We ran r²SCAN on Na3AgBr3I [Cm] (remark: doubtful) and found that its direction-averaged hole mass mh (harmonic mean) is 3.236 m₀.
We ran PBEsol+DMFT on MoSSe [#11] and found that its maximum long-time d-shell magnetic moment in the paramagnetic phase is 0.009 μB, its maximum equal-time d-shell moment is 1.721 μB and its quasiparticle mass enhancement is 1.056.
When KTlSr2Br6 [#146] is calculated with PET-MAD-S 1.6 (machine-learned potential), the cell volume per atom is 39.2 Å^3/atom.
When Ru3Zn2Ge [P2/m] is calculated with LDA (VWN), the average DOS within approximately ±0.4 eV of the Fermi level is 1.020 states/eV per atom.
When BaCdAl2Si [#44] is calculated with GGA-PBEsol, the min. optical phonon freq. at Γ (imag. as negative) is 61.68 cm⁻¹, the λe-ph is 0.316 and the electronic mean free path ℓ at 300 K is 9.242 nm.
We ran MACE-MPA-0 (machine-learned potential) on Ta3Pt [#223] (remark: without LO-TO splitting) and found that its top zone-centre optical mode is 146 cm⁻¹.
We ran r²SCAN on NbVFe [#74] (-2.4% biaxial strain in the (010) plane) and found that its average DOS within approximately ±0.2 eV of the Fermi level is 1.014 states/eV per atom, its strain energy Es is 21.20 meV per atom and its average in-plane stress (σxx + σyy)/2 (tensile > 0) is -10.72 GPa.
When Cu2GeSTe2 [#44] (+3% uniaxial strain along [001], other dimensions held) is calculated with GGA-PBEsol (remark: without LO-TO splitting), the top zone-centre optical mode is 287 cm⁻¹.
When RbNaCdSe2 [#119] is calculated with PET-OMat-S (machine-learned potential), the min. optical phonon freq. at Γ (imag. as negative) is 32.91 cm⁻¹.
When rock-salt titanium carbide [#225] (-1.5% uniaxial strain along [001]) is calculated with HSE03, the average DOS within approximately ±0.2 eV of the Fermi level is 0.104 states/eV per atom, the strain energy Es is 3.535 meV per atom and the uniaxial stress (tension positive) is -7.970 GPa.
When La5Ag [#123] (+2% biaxial strain in the (110) plane) is calculated with HSE (remark: without LO-TO splitting), the top zone-centre optical mode is 95 cm⁻¹.
We ran PET-OMat-S+D3(BJ) (machine-learned potential) on copper metasilicate [#51] (-3% uniaxial strain along [010]) (remark: not the ground state; without LO-TO splitting) and found that its top zone-centre optical mode is 959 cm⁻¹.
When CuCd2InSe4 [#8] (+2% biaxial strain in the (010) plane) is calculated with r²SCAN (remark: without LO-TO splitting), the top zone-centre optical mode is 200 cm⁻¹.
When GeSi7 [#146] is calculated with PET-OMAD-S (machine-learned potential) (remark: without LO-TO splitting), the top zone-centre optical mode is 456 cm⁻¹.
We ran r²SCAN on SnSi3 [#187] (+0.5% uniaxial strain along [0001]) and found that its calculated band gap is 0.00 eV.
We ran GGA-PBEsol on Ti3Ru [Immm] (+1% biaxial strain in the (001) plane) and found that its min. optical phonon freq. at Γ (imag. as negative) is 170.1 cm⁻¹.